Calculated properties

| Formula | Case | Method | Remark | Result |
|---|---|---|---|---|
| amorphous CaMgSi2O6 | one N2 molecule | transition-state theory on rev-vdW-DF2 on r2SCAN+rVV10 geometries | not checked against measurements; a learned potential made the glass; uncertain by an order of magnitude or more; a real film may be far more permeable; in some cells a lower path may be missing | log10 of the permeation coefficient in mol/(m·s·Pa) (low-pressure limit, 25 °C, median of 5 cells) -52.0; log10 of the permeation coefficient in mol/(m·s·Pa) (low-pressure limit, 200 °C, median of 5 cells) -38.5; log10 of the permeation coefficient in mol/(m·s·Pa) (low-pressure limit, 400 °C, median of 5 cells) -31.5; log10 of the permeation coefficient in mol/(m·s·Pa) (low-pressure limit, 900 °C, median of 5 cells) -24.4 |
| amorphous Si40O70 (SiOₓ, x = 1.75) | one HF molecule, at one cell's bottleneck, in a ring of 10 Si and 9 O atoms, centred 1.97 Å from the nearest atom of the undisturbed glass, closest contact H to O 1.49 Å | transition-state theory on r2SCAN+rVV10 | not checked against measurements; the glass is a bond-switching model; uncertain by an order of magnitude or more; a real film may be far more permeable | decadic logarithm of the gas permeability coefficient in mol·m⁻¹·s⁻¹·Pa⁻¹ for that cell at infinite dilution and 200 °C -16.5; decadic logarithm of the gas permeability coefficient in mol·m⁻¹·s⁻¹·Pa⁻¹ for that cell at infinite dilution and 400 °C -16.1; decadic logarithm of the gas permeability coefficient in mol·m⁻¹·s⁻¹·Pa⁻¹ for that cell at infinite dilution and 900 °C -15.6 |